Calculated properties

LAK on r2SCAN geometries gives a Ga atom (bonded to 4 O; 3.45 Å from the defect) at an O vacancy holding one H (charge -1; as H on metal; the missing O was bonded to 2 In, 1 Ga and 1 Zn; nearest metals Zn at 2.0 Å, In at 2.2 Å, In at 2.3 Å, Ga at 2.5 Å and Ga at 3.3 Å) in amorphous In-Ga-Zn oxide (In:Ga:Zn = 4:1:1) (remark: such values missed their lab check; a learned potential made the glass; it may ionize in a larger cell; metals trap two of the electrons, and in HSE06 such forms are almost never as stable as charge +1) a ⁷¹Ga quadrupole coupling constant (C_Q) of 13.8 MHz.
r2SCAN predicts that a Ga atom (bonded to 4 O; 3.76 Å from the defect) at an O vacancy holding one H (charge +1; as H on metal; the missing O was bonded to 1 Ga and 3 Zn; nearest metals Ga at 1.8 Å, Zn at 2.1 Å, Zn at 2.6 Å, Zn at 2.8 Å and Ga at 3.2 Å) in amorphous Ga-Zn-O with Ga:Zn = 1:5 (remark: such values missed their lab check; a learned potential made the glass; the sign means little, as η is near 1) has a ⁷¹Ga quadrupole coupling constant (C_Q) of 9.1 MHz and an EFG tensor asymmetry of 0.92.